Relaxed structures from a DFT study of these cases:
- As on Ga's site with added H near the interface of Al2O3 on cation-terminated In0.5Ga0.5As(001)
- As on Ga's site near the interface of Al2O3 on cation-terminated In0.5Ga0.5As(001)

They can include metastable forms and reference structures, such as a clean host or a free molecule. Learned potentials proposed many of the starting structures, and made any amorphous part.

A periodic cell (Al58As49Ga27H3In28O98, net moment 1 μB), relaxed in r2SCAN:
263
Lattice="11.849 0 0 0 11.7451 0 0.4268 0.5867 31.418" pbc="T T T"
In 6.54 5.623 0.018
In 0.467 0.113 0.055
Ga 9.106 3.133 0.101
O 7.877 10.589 0.13
Ga 2.668 3.307 0.238
In 11.44 6.597 0.271
In 6.134 0.06 0.449
Ga 8.979 9.27 0.845
Ga 2.916 9.172 0.857
As 4.388 4.743 1.502
As 7.648 1.811 1.645
As 10.262 4.711 1.66
As 7.537 7.466 1.742
As 1.683 1.667 1.822
As 1.554 7.467 1.82
As 10.552 10.778 1.874
As 4.427 10.634 2.004
In 0.051 3.216 3.116
In 5.922 3.267 3.062
Ga 9.018 0.364 3.202
Ga 3.109 6.082 3.174
Ga 8.886 6.073 3.238
In 6.003 8.963 3.274
In 0.084 9.112 3.303
Ga 3.007 0.35 3.39
As 1.693 4.64 4.617
As 7.639 10.546 4.606
As 4.462 1.804 4.707
As 10.298 1.835 4.692
As 7.517 4.625 4.678
As 4.333 7.592 4.714
As 10.299 7.573 4.663
As 1.685 10.545 4.779
In 6.039 0.248 6.114
In 11.873 0.303 6.134
Ga 3.035 3.223 6.141
In 0.097 6.125 6.101
In 5.968 6.13 6.149
Ga 8.957 9.079 6.109
Ga 8.915 3.22 6.163
Ga 3.025 9.078 6.21
As 7.584 1.729 7.635
As 1.643 1.762 7.585
As 4.376 4.677 7.63
As 10.318 4.677 7.583
As 1.648 7.599 7.629
As 7.576 7.631 7.577
As 10.303 10.54 7.598
As 4.416 10.561 7.608
Ga 3.005 0.284 9.023
Ga 8.954 6.155 9.012
Ga 8.956 0.256 9.078
In 5.98 3.21 9.096
In 11.896 3.21 9.081
Ga 3.016 6.139 9.083
In 5.98 9.069 9.079
In 11.884 9.069 9.081
As 4.325 1.753 10.506
As 1.627 4.706 10.546
As 7.596 4.731 10.509
As 10.322 7.54 10.533
As 7.6 10.515 10.536
As 1.646 10.565 10.503
As 10.316 1.724 10.559
As 4.39 7.587 10.55
In 5.947 0.26 11.902
Ga 2.968 9.05 11.946
In 11.949 0.287 12.029
Ga 2.987 3.243 11.982
Ga 8.955 3.258 11.962
Ga 8.932 8.977 11.953
In 11.9 6.116 12.099
In 6.016 6.157 12.052
As 7.402 1.909 13.271
As 10.424 10.334 13.345
As 4.349 10.52 13.338
As 1.626 1.839 13.491
As 4.349 4.707 13.457
As 1.632 7.656 13.531
As 10.321 4.613 13.571
As 7.634 7.597 13.559
H 9.511 11.269 14.154
Ga 3.069 0.311 14.748
Ga 3.032 6.167 14.918
In 5.964 9.162 14.852
In 5.917 3.264 14.965
Ga 8.986 6.075 15.069
In 11.819 8.975 15.099
In 11.903 3.199 15.163
As 8.37 1.079 15.504
As 1.62 10.711 16.201
As 4.513 1.507 16.313
As 4.501 7.594 16.377
As 7.409 10.754 16.373
As 7.629 4.551 16.516
As 1.783 4.725 16.478
As 10.383 7.43 16.695
As 10.515 1.62 16.778
Ga 2.911 9.082 17.413
Ga 8.814 9.135 17.529
Ga 3.109 2.941 17.631
In 6.437 6.478 17.779
In 0.602 0.425 18.146
Ga 8.899 2.899 18.1
O 1.55 8.016 18.156
In 6.086 0.429 18.302
In 0.545 6.189 18.311
O 7.383 8.213 18.371
O 1.709 2.141 18.629
O 4.383 3.352 18.945
O 7.876 1.518 18.952
H 9.44 3.915 19.147
O 2.799 10.067 19.094
O 8.778 10.186 19.143
O 3.397 6.035 19.515
O 4.351 0.718 19.61
Al 1.364 8.986 19.599
O 5.725 10.245 19.718
O 0.769 4.642 19.779
Al 4.622 4.862 19.785
O 6.102 5.869 19.781
Al 7.233 9.324 19.764
O 11.503 9.335 19.805
Al 1.196 2.976 20.091
Al 10.234 10.668 20.15
O 11.751 11.74 20.053
Al 4.055 10.801 20.159
O 11.855 6.987 20.482
Al 4.411 2.268 20.585
Al 8.053 1.484 20.765
O 11.503 2.516 20.817
O 6.31 2.211 20.915
O 2.315 8.344 20.949
Al 3.146 6.834 21
O 9.624 0.509 21.125
O 2.646 2.953 21.107
O 7.251 8.226 21.191
Al 0.512 5.535 21.262
Al 11.042 8.358 21.337
O 4.804 4.049 21.374
Al 6.248 6.734 21.358
O 9.642 9.573 21.438
O 8.604 3.104 21.525
Al 11.47 0.872 21.677
O 3.227 10.638 21.814
Al 10.337 3.302 21.941
Al 6.749 3.701 21.918
O 7.387 11.932 21.928
O 2.176 5.684 22.005
O 4.601 6.949 21.988
O 4.343 1.216 22.18
O 11.007 4.924 22.234
O 1.298 0.947 22.41
Al 3.118 4.099 22.445
O 6.975 5.453 22.355
O 9.936 7.404 22.465
Al 8.537 8.571 22.499
O 0.378 9.078 22.512
Al 2.196 9.266 22.474
Al 6.025 1.1 22.612
Al 9.019 11.5 22.818
Al 2.918 12.123 22.832
O 10.898 11.465 23.07
O 11.055 2.322 23.242
O 6.553 2.71 23.37
Al 10.321 6.042 23.488
O 1.649 3.764 23.614
O 2.919 8.11 23.637
O 4.206 4.763 23.702
O 8.583 9.974 23.681
Al 1.098 2.076 23.811
Al 3.848 6.571 23.804
O 7.642 7.696 23.829
Al 11.844 10.232 23.826
O 8.867 1.182 23.954
Al 7.319 5.995 24.042
O 1.826 10.339 24.08
O 8.994 5.181 24.236
O 6.202 0.467 24.379
O 2.843 1.301 24.372
O 11.795 6.373 24.439
Al 7.361 1.786 24.612
Al 1.224 5.12 24.735
O 5.318 6.815 24.741
Al 10.354 1.673 24.893
Al 8.204 8.941 25.101
Al 2.436 8.986 25.103
O 12.132 1.464 25.243
Al 5.082 4.662 25.248
O 11.054 9.551 25.239
O 6.843 4.794 25.25
O 2.672 5.949 25.259
O 6.384 9.545 25.394
O 9.503 7.562 25.555
Al 8.576 4.141 25.708
Al 11.437 7.772 25.709
O 10.272 3.355 25.776
Al 3.734 1.469 25.896
Al 5.427 8.161 25.902
Al 6.108 11.226 25.851
O 4.669 3.032 25.969
O 7.86 2.525 26.08
O 1.279 8.314 26.218
O 3.761 8.762 26.224
O 9.783 0.494 26.269
O 1.071 4.308 26.313
O 4.604 11.801 26.545
O 8.62 9.698 26.698
Al 10.315 10.503 26.699
Al 0.774 1.048 26.85
O 4.571 5.362 26.912
Al 2.657 5.108 27.025
O 2.429 1.494 27.131
Al 11.451 3.663 27.086
Al 9.408 6.646 27.057
O 11.173 6.563 27.051
O 6.603 7.471 27.086
O 12.128 11.173 27.062
O 6.977 12.049 27.202
O 8.764 5.033 27.257
Al 8.491 1.267 27.363
Al 2.629 8.096 27.603
Al 4.895 3.663 27.739
O 11.578 2.069 27.872
O 1.95 6.451 27.989
Al 7.655 8.831 28.036
Al 5.632 6.33 28.133
O 3.141 3.813 28.214
O 10.846 9.448 28.212
Al 12.139 6.202 28.45
O 4.194 7.559 28.411
O 6.08 9.708 28.443
Al 5.44 12.1 28.351
O 4.946 2.089 28.468
O 8.853 2.654 28.544
O 6.307 4.608 28.477
O 8.889 7.456 28.468
Al 12.232 10.416 28.622
Al 8.052 4.209 28.72
O 11.771 4.492 28.685
O 1.982 9.524 28.69
Al 3.112 1.957 28.766
O 9.253 12.036 28.814
Al 10.56 1.423 29.221
O 3.737 11.903 29.151
Al 5.215 8.565 29.436
Al 10.013 8.469 29.461
O 8.457 9.493 29.523
O 6.21 7.113 29.748
O 11.457 7.181 29.677
O 11.76 11.775 29.715
Al 3.043 10.475 29.763
Al 8.09 11.151 29.786
O 6.537 12.025 29.826
O 1.741 2.132 29.917
Al 0.652 3.533 30.019
O 8.348 4.745 30.433
O 10.907 2.676 30.573
O 4.197 9.381 30.588
H 4.136 3.238 30.692
O 1.499 4.653 31.065
O 10.467 8.8 31.184
O 2.145 10.778 31.243

A periodic cell (Al58As49Ga27H3In28O98, charge -1), relaxed in r2SCAN:
263
Lattice="11.849 0 0 0 11.7451 0 0.4268 0.5867 31.418" pbc="T T T"
In 6.539 5.627 0.018
In 0.473 0.111 0.065
Ga 9.104 3.134 0.097
O 7.874 10.587 0.135
Ga 2.676 3.304 0.242
In 11.436 6.599 0.272
In 6.131 0.061 0.453
Ga 8.977 9.267 0.849
Ga 2.918 9.169 0.858
As 4.395 4.737 1.498
As 7.65 1.812 1.639
As 10.264 4.707 1.656
As 7.54 7.461 1.744
As 1.69 1.665 1.825
As 1.556 7.463 1.814
As 10.558 10.768 1.87
As 4.429 10.629 2.006
In 0.053 3.211 3.119
In 5.926 3.264 3.069
Ga 9.02 0.356 3.191
Ga 3.11 6.074 3.168
Ga 8.89 6.067 3.243
In 6.008 8.959 3.28
In 0.089 9.104 3.309
Ga 3.009 0.343 3.397
As 1.699 4.633 4.61
As 7.65 10.542 4.598
As 4.468 1.795 4.709
As 10.299 1.818 4.678
As 7.522 4.62 4.68
As 4.335 7.581 4.702
As 10.307 7.562 4.665
As 1.689 10.537 4.784
In 6.049 0.236 6.118
In 11.866 0.292 6.139
Ga 3.036 3.216 6.144
In 0.105 6.111 6.109
Ga 8.964 9.073 6.111
Ga 8.918 3.194 6.158
In 5.968 6.127 6.153
Ga 3.034 9.061 6.211
As 7.589 1.717 7.638
As 1.635 1.756 7.574
As 10.335 4.633 7.563
As 4.381 4.667 7.625
As 1.658 7.587 7.628
As 7.577 7.632 7.568
As 4.437 10.536 7.598
As 10.308 10.527 7.606
Ga 2.999 0.258 8.99
Ga 8.956 6.115 8.964
Ga 8.954 0.24 9.097
In 5.98 3.199 9.104
In 11.899 3.187 9.112
Ga 3.026 6.127 9.093
In 6.004 9.071 9.108
In 11.896 9.055 9.095
As 4.286 1.744 10.466
As 7.603 4.73 10.487
As 10.333 7.468 10.47
As 1.672 10.554 10.489
As 10.316 1.699 10.585
As 1.637 4.696 10.557
As 4.408 7.569 10.554
As 7.609 10.521 10.576
In 5.907 0.306 11.897
Ga 8.999 8.912 11.917
Ga 2.986 3.216 12
Ga 8.947 3.266 11.97
Ga 2.993 9.044 11.954
In 11.963 0.237 12.053
In 6.036 6.14 12.069
In 11.909 6.116 12.108
As 7.352 1.974 13.275
As 10.491 10.222 13.298
As 4.382 10.497 13.356
As 1.613 1.827 13.514
As 4.387 4.661 13.47
As 1.663 7.639 13.533
As 10.347 4.593 13.57
As 7.641 7.602 13.559
As 8.441 11.543 14.133
Ga 3.053 12.013 14.743
H 9.421 0.646 14.939
Ga 3.038 6.12 14.896
In 5.962 9.133 14.94
In 5.938 3.259 15.043
Ga 9 6.07 15.034
In 11.862 8.973 15.108
In 11.864 3.155 15.235
As 1.599 10.74 16.247
As 4.506 1.477 16.323
As 7.433 10.792 16.327
As 4.472 7.538 16.382
As 7.675 4.556 16.534
As 1.78 4.709 16.471
As 10.355 1.542 16.648
As 10.374 7.434 16.674
Ga 2.908 9.075 17.4
Ga 8.78 9.146 17.485
Ga 3.107 2.931 17.632
In 6.441 6.467 17.775
In 0.425 0.578 18.08
Ga 8.977 2.879 18.094
O 1.541 8.015 18.157
In 6.11 0.462 18.302
In 0.519 6.193 18.288
O 7.395 8.19 18.382
O 1.721 2.138 18.646
O 7.88 1.544 18.965
O 4.383 3.352 18.951
O 2.841 10.036 19.095
O 8.778 10.182 19.129
H 9.481 3.897 19.156
O 3.4 6.038 19.521
O 4.366 0.725 19.625
Al 1.374 9.008 19.585
O 5.748 10.258 19.706
O 0.772 4.649 19.777
Al 4.623 4.865 19.784
O 6.105 5.866 19.788
Al 7.245 9.32 19.752
O 11.514 9.338 19.82
O 11.739 11.745 20.028
Al 1.204 2.986 20.09
Al 10.234 10.663 20.129
Al 4.071 10.803 20.146
O 11.83 6.983 20.488
Al 4.41 2.275 20.585
Al 8.055 1.498 20.767
O 11.513 2.519 20.826
O 6.31 2.223 20.929
Al 3.14 6.841 20.998
O 2.296 8.344 20.952
O 9.622 0.519 21.127
O 2.647 2.96 21.116
O 7.248 8.233 21.196
Al 0.508 5.54 21.255
Al 11.044 8.364 21.336
O 4.802 4.059 21.38
Al 6.244 6.741 21.354
O 9.64 9.582 21.435
O 8.605 3.115 21.538
Al 11.475 0.86 21.646
O 3.232 10.642 21.811
Al 10.342 3.304 21.944
Al 6.75 3.715 21.922
O 7.389 11.948 21.937
O 2.173 5.691 22.01
O 4.596 6.959 21.99
O 4.342 1.232 22.191
O 11.008 4.927 22.239
O 1.294 0.948 22.406
Al 3.121 4.107 22.443
O 6.972 5.467 22.363
O 9.934 7.415 22.474
Al 8.536 8.582 22.497
O 0.375 9.08 22.524
Al 2.194 9.273 22.47
Al 6.026 1.119 22.609
Al 9.024 11.511 22.81
Al 2.918 12.131 22.825
O 10.902 11.476 23.065
O 11.057 2.344 23.26
O 6.555 2.727 23.378
Al 10.322 6.047 23.483
O 1.653 3.768 23.619
O 2.919 8.119 23.637
O 4.206 4.772 23.706
O 8.587 9.987 23.681
Al 1.087 2.082 23.802
Al 3.85 6.581 23.798
O 7.643 7.71 23.836
Al 11.844 10.242 23.825
O 8.872 1.187 23.959
Al 7.316 6.011 24.047
O 1.824 10.347 24.083
O 8.994 5.197 24.245
O 6.202 0.481 24.382
O 2.839 1.299 24.373
O 11.792 6.378 24.442
Al 7.366 1.795 24.608
Al 1.224 5.126 24.731
O 5.319 6.83 24.737
Al 10.356 1.684 24.895
Al 2.435 8.994 25.101
Al 8.209 8.955 25.099
O 12.133 1.471 25.245
Al 5.083 4.662 25.245
O 11.055 9.563 25.242
O 6.842 4.808 25.256
O 2.67 5.959 25.26
O 6.386 9.558 25.397
O 9.505 7.578 25.562
Al 8.574 4.152 25.709
Al 11.436 7.779 25.707
O 10.27 3.364 25.786
Al 3.733 1.472 25.89
Al 5.428 8.173 25.897
Al 6.112 11.239 25.851
O 4.668 3.036 25.97
O 7.86 2.534 26.079
O 1.278 8.321 26.219
O 3.76 8.77 26.223
O 9.786 0.505 26.277
O 1.07 4.316 26.313
O 4.607 11.809 26.548
O 8.621 9.711 26.699
Al 10.317 10.512 26.698
Al 0.779 1.054 26.848
O 4.57 5.367 26.907
Al 2.657 5.115 27.02
O 2.433 1.498 27.132
Al 11.454 3.668 27.089
O 11.173 6.569 27.052
Al 9.409 6.655 27.057
O 6.602 7.481 27.084
O 12.133 11.179 27.063
O 6.98 12.058 27.206
O 8.759 5.045 27.258
Al 8.493 1.281 27.367
Al 2.63 8.101 27.599
Al 4.893 3.669 27.738
O 11.583 2.073 27.874
O 1.951 6.457 27.988
Al 7.656 8.842 28.033
Al 5.632 6.338 28.128
O 3.141 3.82 28.213
O 10.848 9.455 28.211
Al 12.14 6.207 28.449
O 4.195 7.564 28.409
O 6.08 9.714 28.443
Al 5.443 12.108 28.352
O 4.948 2.097 28.47
O 8.839 2.666 28.542
O 6.303 4.617 28.476
O 8.888 7.466 28.467
Al 0.389 10.418 28.62
Al 8.047 4.22 28.72
O 11.774 4.497 28.688
O 1.987 9.529 28.689
Al 3.114 1.963 28.767
O 9.258 12.05 28.823
Al 10.58 1.415 29.227
O 3.74 11.908 29.152
Al 5.218 8.569 29.433
Al 10.014 8.476 29.459
O 8.46 9.505 29.518
O 6.211 7.118 29.745
O 11.46 7.188 29.675
O 11.769 11.773 29.717
Al 3.048 10.479 29.764
Al 8.093 11.161 29.791
O 6.539 12.03 29.828
O 1.741 2.132 29.914
Al 0.656 3.535 30.021
O 8.348 4.753 30.431
O 10.911 2.676 30.57
O 4.2 9.383 30.586
H 4.134 3.225 30.689
O 1.508 4.651 31.065
O 10.463 8.801 31.181
O 2.149 10.777 31.242

A periodic cell (Al58As49Ga27H3In28O98, charge -1), relaxed in r2SCAN:
263
Lattice="11.849 0 0 0 11.7451 0 0.4268 0.5867 31.418" pbc="T T T"
In 6.539 5.619 0.02
In 0.469 0.104 0.064
Ga 9.104 3.127 0.102
O 7.876 10.58 0.133
Ga 2.674 3.3 0.243
In 11.439 6.589 0.274
In 6.134 0.052 0.454
Ga 8.977 9.259 0.849
Ga 2.916 9.162 0.858
As 4.39 4.732 1.498
As 7.65 1.804 1.643
As 10.261 4.701 1.659
As 7.537 7.456 1.743
As 1.685 1.66 1.822
As 1.555 7.457 1.817
As 10.554 10.762 1.871
As 4.427 10.623 2.004
In 0.048 3.203 3.123
In 5.921 3.256 3.068
Ga 9.021 0.348 3.2
Ga 3.108 6.068 3.174
Ga 8.886 6.062 3.243
In 6.004 8.953 3.281
In 0.085 9.098 3.309
Ga 3.006 0.337 3.394
As 1.694 4.625 4.613
As 7.642 10.536 4.603
As 4.462 1.789 4.707
As 10.3 1.81 4.686
As 7.516 4.614 4.675
As 4.332 7.576 4.707
As 10.302 7.557 4.663
As 1.683 10.533 4.779
In 6.038 0.232 6.123
Ga 3.032 3.207 6.147
In 0.098 6.106 6.109
Ga 8.961 9.068 6.113
In 11.875 0.29 6.152
Ga 8.908 3.189 6.154
In 5.966 6.12 6.156
Ga 3.025 9.061 6.209
As 1.649 1.746 7.596
As 7.58 1.715 7.636
As 10.324 4.627 7.557
As 4.373 4.662 7.626
As 1.652 7.584 7.624
As 7.576 7.625 7.569
As 4.414 10.54 7.602
As 10.303 10.527 7.604
Ga 3.015 0.262 9.042
Ga 8.96 6.114 8.968
Ga 8.949 0.24 9.096
In 5.968 3.193 9.105
In 11.881 3.171 9.102
Ga 3.014 6.121 9.09
In 5.986 9.069 9.089
In 11.897 9.059 9.089
As 4.336 1.727 10.525
As 1.617 4.685 10.541
As 7.595 4.725 10.481
As 10.329 7.481 10.467
As 4.4 7.568 10.543
As 7.575 10.522 10.547
As 1.65 10.556 10.516
As 10.3 1.702 10.579
Ga 8.972 8.946 11.879
Ga 2.998 9.046 11.944
In 6.03 0.362 11.992
Ga 2.963 3.206 11.983
Ga 8.871 3.223 11.973
In 6.02 6.13 12.052
In 11.904 6.119 12.091
In 11.862 11.92 12.073
As 4.376 10.545 13.324
As 7.61 1.798 13.442
As 4.367 4.649 13.445
As 10.274 10.303 13.353
As 1.586 1.787 13.481
As 10.309 4.61 13.539
As 1.688 7.619 13.516
As 7.655 7.578 13.525
H 9.014 0.885 14.645
In 6.057 9.225 14.806
Ga 3.032 12.011 14.761
In 5.955 3.159 14.875
Ga 3.097 6.158 14.905
In 11.777 8.946 14.963
In 11.928 3.253 15.13
Ga 8.993 6.059 15.059
As 9.725 11.687 15.661
As 1.506 10.717 16.186
As 4.505 1.48 16.304
As 4.52 7.68 16.334
As 7.505 10.808 16.368
As 7.533 4.57 16.477
As 1.833 4.738 16.474
As 10.374 7.434 16.665
As 10.504 1.948 16.966
Ga 2.863 9.112 17.372
Ga 8.75 9.094 17.533
Ga 3.135 2.938 17.628
In 6.365 6.492 17.777
In 0.521 0.519 18.126
Ga 8.732 3.103 18.163
O 1.555 8.005 18.157
In 6.096 0.465 18.284
In 0.508 6.195 18.265
O 7.389 8.148 18.446
O 1.756 2.137 18.649
O 7.859 1.578 18.954
O 4.406 3.344 18.956
O 2.793 10.072 19.078
H 9.216 4.108 19.246
O 8.766 10.171 19.162
O 3.416 6.028 19.516
O 4.366 0.722 19.619
Al 1.364 8.991 19.584
O 5.725 10.248 19.69
O 0.764 4.649 19.76
Al 4.634 4.854 19.795
O 6.111 5.856 19.795
Al 7.227 9.319 19.777
O 11.502 9.329 19.813
O 11.748 11.732 20.048
Al 1.207 2.989 20.082
Al 10.232 10.657 20.142
Al 4.052 10.801 20.134
O 11.845 6.989 20.488
Al 4.412 2.268 20.589
Al 8.056 1.49 20.767
O 11.514 2.518 20.816
O 6.312 2.214 20.935
O 2.315 8.345 20.94
Al 3.144 6.833 20.99
O 9.623 0.515 21.122
O 2.647 2.961 21.112
Al 0.509 5.536 21.244
O 7.237 8.241 21.224
Al 11.044 8.359 21.339
O 4.806 4.048 21.389
Al 6.248 6.735 21.36
O 8.608 3.101 21.546
O 9.649 9.585 21.458
Al 11.477 0.865 21.656
O 3.23 10.639 21.804
Al 10.345 3.299 21.942
Al 6.751 3.707 21.931
O 7.39 11.934 21.93
O 2.173 5.683 21.998
O 4.597 6.947 21.99
O 4.344 1.222 22.189
O 11.011 4.923 22.232
O 1.3 0.947 22.407
Al 3.12 4.104 22.444
O 6.974 5.46 22.369
O 9.934 7.407 22.472
Al 8.538 8.578 22.51
O 0.383 9.076 22.518
Al 2.2 9.266 22.464
Al 6.028 1.108 22.609
Al 9.027 11.498 22.809
Al 2.92 12.122 22.827
O 10.905 11.472 23.067
O 11.062 2.332 23.251
O 6.554 2.716 23.383
Al 10.323 6.04 23.482
O 1.655 3.765 23.619
O 2.923 8.113 23.633
O 4.206 4.766 23.708
O 8.587 9.983 23.692
Al 1.096 2.077 23.806
Al 3.855 6.576 23.799
O 7.651 7.703 23.847
Al 11.849 10.236 23.822
O 8.874 1.179 23.955
Al 7.314 6.006 24.054
O 1.831 10.343 24.078
O 8.996 5.191 24.246
O 6.206 0.469 24.38
O 2.842 1.295 24.373
O 11.794 6.373 24.439
Al 7.369 1.783 24.61
Al 1.226 5.123 24.732
O 5.327 6.824 24.735
Al 10.359 1.674 24.891
Al 8.212 8.948 25.108
Al 2.438 8.987 25.098
O 12.136 1.465 25.244
Al 5.086 4.648 25.245
O 11.06 9.556 25.239
O 6.844 4.797 25.257
O 2.672 5.956 25.259
O 6.388 9.55 25.4
O 9.512 7.573 25.567
Al 8.579 4.143 25.708
Al 11.439 7.773 25.708
O 10.275 3.356 25.779
Al 3.734 1.464 25.893
Al 5.432 8.165 25.899
Al 6.112 11.23 25.852
O 4.672 3.025 25.97
O 7.865 2.525 26.079
O 1.282 8.315 26.216
O 3.764 8.763 26.22
O 9.788 0.496 26.273
O 1.074 4.31 26.312
O 4.608 11.8 26.548
O 8.625 9.704 26.704
Al 10.321 10.505 26.699
Al 0.779 1.048 26.849
O 4.574 5.359 26.904
Al 2.66 5.11 27.02
O 2.433 1.491 27.132
Al 11.456 3.662 27.086
Al 9.415 6.646 27.06
O 11.179 6.56 27.051
O 6.607 7.471 27.083
O 12.134 11.172 27.063
O 6.981 12.051 27.204
O 8.766 5.035 27.259
Al 8.496 1.27 27.365
Al 2.633 8.095 27.597
Al 4.896 3.661 27.738
O 11.581 2.067 27.871
O 1.955 6.451 27.987
Al 7.66 8.832 28.037
Al 5.636 6.329 28.127
O 3.144 3.813 28.211
O 10.852 9.446 28.211
O 4.199 7.557 28.404
O 6.084 9.704 28.444
Al 5.445 12.101 28.354
O 4.949 2.089 28.47
O 8.848 2.655 28.541
O 6.307 4.608 28.473
Al 12.144 6.199 28.45
O 8.893 7.456 28.469
Al 0.39 10.413 28.621
Al 8.052 4.21 28.72
O 11.776 4.489 28.686
O 1.989 9.523 28.686
Al 3.115 1.957 28.768
O 9.258 12.039 28.819
Al 10.574 1.414 29.224
O 3.742 11.901 29.152
Al 5.219 8.559 29.433
Al 10.018 8.467 29.461
O 8.464 9.495 29.52
O 6.212 7.108 29.745
O 11.463 7.18 29.676
O 11.767 11.769 29.715
Al 3.049 10.471 29.763
Al 8.095 11.151 29.79
O 6.541 12.022 29.827
O 1.74 2.126 29.911
Al 0.655 3.528 30.022
O 8.349 4.742 30.431
O 10.91 2.671 30.57
O 4.199 9.374 30.585
H 4.13 3.22 30.689
O 1.507 4.647 31.062
O 10.466 8.793 31.183
O 2.147 10.77 31.24
